[PBEsol on HSE06 geometries] GaN (gallium(III) nitride), Al incorporated on the Ga sublattice neighboring F incorporated on the N sublattice, charge +1, spin 1/2, about Cs symmetry, nucleus: Ga with 3 N at 1.89 to 1.91 Å, 3.4 Å from the atom with the most spin, mean of 2 alike (remark: this charge is never the stable one; the isotropic part lacks core polarization): gallium-69 contact hyperfine constant = 144 MHz, anisotropic part (A∥ − a_iso)/2 of the ⁶⁹Ga hyperfine interaction = 14.8 MHz
[rev-vdW-DF2] reaction H2* + O* → OH* + H* on Si-terminated Mo3Si(110) precovered with 14.8 Si per nm², 1.35 nm² cell (remark: the layer has a lower arrangement that the search missed; the barrier may be too high, as the path starts above the reactants' lowest state; the surface itself rearranges; a lower path, on which other bonds change too, may exist): H–H distance at the transition state (breaking bond) = 0.95 Å, TS H···O distance (bond formation) = 1.35 Å, modulus of the imaginary harmonic frequency of the transition structure on a rigid slab = 1117 1/cm, Q_ads^TS (Bader, net) = -1.54 e, zero-point energy contribution to the forward activation barrier = 0.04 eV
[HSE06] θ-Al2O3 (C2/m), Mg on Al's site next to Si on Al's site, charge +1, spin 1/2, on the Al site with 4 O at a mean 1.77 Å and the Al site with 6 O at a mean 1.93 Å, about C1 symmetry, nucleus: Si with 4 O at 1.62 to 1.67 Å, part of the defect, 4.38 Å from the atom with the most spin (remark: HSE06, which gave the structure, may spread the hole too far): Voronoi spin population of the atom = 0.000 electrons
[optB86b-vdW on r²SCAN geometries] hexagonal ZrB2 (zirconium boride) (P6/mmm, No. 191), Cr incorporated on the Zr sublattice, rich limits set by the pure elements or spontaneous vacancies, ignoring other compounds (remark: not checked against measurements; may not be converged with the cell's size): heat of solution of bulk chromium at the Zr-rich limit = 3.48 eV, heat of solution of bulk chromium at the B-rich limit = 0.33 eV
[r²SCAN ΔSCF] monoclinic HfO2 (P21/c), Lu on Hf's site next to Ta on Hf's site, charge 0, atom: Ta with 7 O at 1.91 to 2.21 Å, part of the defect (remark: such values missed their lab check, which had only other elements; the frozen core may make Ta's shifts 10 to 20% too large): ΔE_B(Ta 4f) relative to Ta_Hf (q = +1) = -0.30 eV, initial-state contribution to the Ta 4f core-level shift relative to substitutional Ta on the Hf site in charge state +1 = -0.30 eV, final-state contribution to the Ta 4f core-level shift relative to Ta on the Hf site in charge state +1 = 0.00 eV
[RPBE//rev-vdW-DF2] step in which adsorbed RhCl(CO)2 and adsorbed Al react to give adsorbed Rh(CO)2 and adsorbed AlCl on Rh(100) (remark: this method puts whole depositions too far uphill): ΔE_rxn (species adsorbed separately) = -1.01 eV
[HSE06 on r²SCAN+rVV10 geometries] monoclinic (P21/c) ZrO2 with S on 3.12% of the anion sites, stress-free, Zr32O62S2 cell (remark: not checked against measurements): total energy relative to the ferroelectric orthorhombic phase (Pca21) = -65.5 meV per formula unit
[LDA on r²SCAN+rVV10 geometries] Pt(111)/w-Al0.67Sc0.33N(0001)/Pt(111) capacitor in short circuit, 8 cation planes thick, ordered alloy with zigzag chains of the rarer cation, fcc Pt strained to fit the film, abrupt single-domain model, with W in place of the metal of the electrode's first plane at its top interface, polarized away from the top interface (remark: not checked against measurements): ΔΦ_Bn at the top interface vs. the unmodified interface = -1.05 eV
[LC-ωPBE-D3(BJ)/SMD//B3LYP-D4] wet-etch step in which aqueous HF2⁻ and NH4⁺ together break the Si-N bond of the SiCN model Si(CH2SiH3)(OH)2-NHSiH3, 3 further explicit waters, etchant at 1 mol/L, its parts already together, associative path (remark: this method missed its lab check; the change with temperature is unreliable; ωB97M-V's Si-N barriers are far below those from measured etch rates): common logarithm of the transition-state theory (TST) rate per bond per second with 1 molar pre-associated etchant at 80 °C = 2.2
[r²SCAN on HSE06 geometries] MgO (magnesia), F incorporated on the O sublattice neighboring F incorporated on the O sublattice, charge +1, spin 1/2, about D2h symmetry, nucleus: Mg with 4 O at 2.02 to 2.09 Å, with the most spin, mean of 2 alike (remark: this charge is never the stable one; the isotropic part lacks core polarization): ²⁵Mg isotropic hyperfine coupling constant = -72.0 MHz, b(²⁵Mg) = (A∥ − a)/2 = -2.34 MHz
[r²SCAN+rVV10] tetragonal (P4mm) KNbO3(001) sandwiched between SrO-terminated SrMoO3(001) electrodes under short-circuit conditions, 17 cation planes thick, ending in NbO2, cubic perovskite SrMoO3 strained to fit the film, started as one domain, polarity named as it started, planes counted from the interface that the polarization points away from (remark: not checked against measurements; the film split into two opposed domains, so its polarization and field are only means): out-of-plane polar cation–anion displacement δ_z in cation plane 7 = 0.11 Å, out-of-plane polar cation–anion displacement δ_z in cation plane 8 = 0.06 Å, out-of-plane polar cation–anion displacement δ_z in cation plane 9 = 0.06 Å, out-of-plane polar cation–anion displacement δ_z in cation plane 10 = 0.02 Å, out-of-plane polar cation–anion displacement δ_z in cation plane 11 = -0.01 Å, out-of-plane polar cation–anion displacement δ_z in cation plane 12 = -0.03 Å
[r²SCAN+rVV10] amorphous SiO2 film surface carrying 4.1 fluorine atoms per nm², ligand transfer F* + Si(CH3)3(NMe2) → NMe2* + SiF(CH3)3, which hands NMe2 to a top Si atom (originally bonded to 3 O and 1 F), 1.45 nm² cell (remark: one patch of a glass that a learned potential made; the surface is metastable, as it has a lower form): length of the newly formed N-Si bond in the product = 1.68 Å
[r2SCAN] orthorhombic TiSi2 (titanium disilicide) (Cmcm, No. 63), Be diffusion via vacancies, on Si's site, paired with a vacancy of Si, axes a < c < b: Bader charge of Be in the lowest-energy configuration = 0.93 e, μ(Be) in the lowest-energy state = 0 μ_B, defect-induced volume change upon relaxation, lowest-energy state = -6.3 Å3, d_min(Be-Si) in the lowest-energy configuration = 2.23 Å, d_min(Be-Ti) in the lowest-energy configuration = 2.58 Å
[HSE06] a-SiO2-coated a-InGaZnO4, Zn atom (bonded to 1 N at 1.91 Å and 3 O at 1.92 to 2.08 Å; bonded to the added N; 0.5 Å into the amorphous InGaZnO4 from the interface) at an O vacancy with added N (charge +1; 0.3 Å into the amorphous InGaZnO4 from the interface) in a stack (remark: one small model of the interface; includes a wider rearrangement of the stack): net charge on Zn from ground-state IAO population analysis = 1.51 e
[optB88-vdW//rev-vdW-DF2] SiH3SiH2SiH2 adsorbed on Si-terminated IrSi(011) (axes b < a < c) precovered with 2.5 CH2CHCH2 per nm², 1.57 nm² cell (remark: the same calculation in rev-vdW-DF2 missed its lab check on clean surfaces; the layer rearranges into a higher form than its reference, and a lower one may exist; an adsorbate has partly split; an adsorbed state may be short-lived): formation energy referenced to gas-phase SiH4 and H2 = -1.04 eV, adsorption energy difference from the bare surface (positive if weaker) = 0.95 eV
[HSE06 on r²SCAN+rVV10 geometries] rutile TiO2 with 1 Ti replaced by In and 1 O by Cl in a supercell of 16 formula units, lowest arrangement found, stress-free, space group Cm (remark: not checked against measurements; the rutile cell can't hold a distortion that may lower it): calculated VBM–CBM gap = 3.48 eV
[optB86b-vdW on r²SCAN geometries] Ni2Al3 (P-3m1), Cu migration by the vacancy mechanism, on Ni's site, paired with a vacancy of Ni, rich limits set by the pure elements or spontaneous vacancies, ignoring other compounds (remark: the same calculation in r2SCAN missed its lab check; diffusion in real samples may be far faster): Ni-rich activation energy for diffusion via equilibrium vacancies = 4.57 eV, Al-rich activation energy for diffusion via equilibrium vacancies = 3.02 eV
[r2SCAN] tetragonal P42/nmc ZrO2 with N occupying 3.12% of anion sites and compensating V_O on 1.56% of O sites, clamped to the polar phase's (001) plane at 0% biaxial strain, in its own lowest orientation, Zr32O61N2 cell (remark: the same calculation in r2SCAN+rVV10 missed its lab check): energy referenced to the polar Pca21 film = 22.7 meV per formula unit
[PBEsol on rescaled r²SCAN geometries] orthorhombic NiSi (nickel monosilicide) (Pnma, No. 62), freestanding 1.28-nm-thick (100)-oriented thin film, 20 atomic layers, both faces Si-terminated and cut 0.87 Å above the next Ni layer, with 5.4 O atoms/nm² adsorbed in an ordered layer on the top face, 300 K, current along [010] (remark: not checked against measurements): Sharvin conductance per width G_Sh/W at a Fermi-level offset of -0.2 eV = 9.26 G₀/nm, Sharvin conductance per width G_Sh/W at a Fermi-level offset of -0.1 eV = 9.05 G₀/nm, Sharvin conductance per width G_Sh/W at a Fermi-level offset of +0.1 eV = 7.93 G₀/nm, Sharvin conductance per width G_Sh/W at a Fermi-level offset of +0.2 eV = 8.65 G₀/nm
[RPBE] S substituting for Mo at the coincidence interface of tetragonal MoSi2(110) with N-terminated WC-type TaN(0001), one solute atom per 0.71 nm², matched at 4:9 surface cells, rotated by 0.1°, TaN strained by 2.8% and 2.5% (remark: the same calculation in r2SCAN missed its lab check; an idealized interface, with no sites tried inside the TaN; the fracture surfaces are metastable): effect of solute on work of separation, per solute atom, Rice-Wang (positive = cohesion-enhancing, negative = embrittling), MoSi2-side fracture surface carrying the solute = -2.91 eV
[r²SCAN with HSE06 band edges] bixbyite In2O3 (Ia-3), interstitial Cu (remark: a lower state may be missing; less sure for a partly filled d or f shell; an unsure finite-size correction; the host's gap may be too narrow): E(3+/2+) - E_VBM = 0.53 eV, E_CBM - E(3+/2+) = 2.07 eV
[ωB97X-D3(BJ)] product complex of the gas-phase silylation Ni(CH2CHCH2)Cp + Si2Cl6 → Ni(SiCl3)Cp + SiCl3CH2CHCH2, singlet: ΔS with respect to the free reactants at 298 K and 1 bar = -196.2 J/(mol K), Hirshfeld fragment charge (first reactant) = 0.09 e
[optB88-vdW//rev-vdW-DF2] reaction Ru(EtCp)(dmpd)* → Ru(dmpd)* + (EtCp)* on Ru(0001) precovered with 7.5 CO per nm², 1.59 nm² cell, dmpd: 2,4-dimethylpentadienyl (remark: the same calculation in rev-vdW-DF2 missed its lab check on clean surfaces' barriers; a lower path may have been missed; the saddle is mainly another motion than the bond's breaking): activation energy from the adsorbed reactant = 0.85 eV
[DD-RSH-CAM] YAG (yttrium aluminum garnet) (Ia-3d, No. 230), Ag incorporated on the Y sublattice (remark: less sure for a partly filled d or f shell; the carriers may be the host's own; a charge may not be stable; the host's gap may be too wide): E(2+/+) - E_VBM = 1.66 eV, E_CBM - E(2+/+) = 6.42 eV
[HSE06 on r²SCAN geometries] amorphous oxide with a metal composition of In:Ga:Zn = 2:1:2, Zn atom (bonded to 4 O at 1.90 to 2.02 Å), defect-free, quenched sample 5 (remark: such values missed their lab check; a learned potential made the glass): ⁶⁷Zn C_Q = 16.5 MHz
[transition-state theory on r²SCAN+rVV10] a single Bi adatom at an A step (with a square microfacet) of Ag(111) (remark: this method missed its lab check on barriers): per-path rate constant for interlayer hopping down the step at 25 °C = 34 s⁻¹, per-path rate constant for interlayer hopping down the step at 100 °C = 4300 s⁻¹, per-path rate constant for interlayer hopping down the step at 250 °C = 1.1e+06 s⁻¹, per-path rate constant for interlayer hopping down the step at 400 °C = 2.4e+07 s⁻¹
[optB88-vdW//rev-vdW-DF2] the reaction Co(tmeda)Cl2* → Co(tmeda)Cl* + Cl* on Si-terminated CoSi2(111), tmeda: tetramethylethylenediamine (remark: this method puts whole depositions too far uphill): ΔE_rxn (species adsorbed separately) = -0.38 eV
[HISS] wurtzite AlN (P63mc), Ag on Al's site, net spin 3 μB at charge +1 and 2 μB at charge 0 (remark: this method missed its lab check): E(+/0) - E_VBM = 1.42 eV, donor ionization energy (+/0) = 5.20 eV
[r²SCAN+rVV10] wurtzite Zn0.67Mg0.33O with Se on 4.17% of the anion sites, stress-free, one quasi-random Zn32Mg16O46Se2 cell (remark: this method missed its lab check): in-plane optical dielectric constant (perpendicular to c) = 3.83, high-frequency dielectric constant parallel to the c axis = 3.92
[HSE06-D3(BJ)//r²SCAN+rVV10] slab of Si(110) whose top-layer atoms are each capped with one F, etch step (*Si)(*SiF)2SiF + F2(g) → (*SiF)2SiF2 + *SiF (F2 breaking the Si-Si back bond), 1.25 nm² cell (remark: its k-points omit Γ, so the gap may be too wide): calculated energy gap E_g of the thin slab with its surface states prior to the reaction = 2.43 eV, energy of the highest occupied state of the initial slab, referenced to vacuum = -7.38 eV, E_LUMO (slab, before reaction, vs. vacuum) = -4.95 eV, calculated E_LUMO − E_HOMO of the reacted thin slab (surface states counted, any gas product removed) = 2.47 eV, highest occupied energy level of the slab relative to vacuum after the reaction step and removal of any gaseous product = -7.46 eV, bottom of the slab's unoccupied states relative to vacuum at the end of the step, with any evolved gas removed = -5.00 eV
[r²SCAN+rVV10] initially bare Pd(111), after adsorbing 5.1 Br per nm², 0.79 nm² cell (remark: its electronic state is in doubt; r2SCAN+rVV10's magnetism here may be an artefact): N_broken (back bonds, per cell) = 0
[DD-r²SCAN] rutile GeO2 (P42/mnm), Os on Ge's site, net spin 2 μB at charge 0 and 1 μB at charge -1: mass-weighted lattice relaxation ΔQ between the 0 and -1 charge states = 0.80 amu^½ Å, maximum displacement of any atom between the q = 0 and q = -1 geometries = 0.05 Å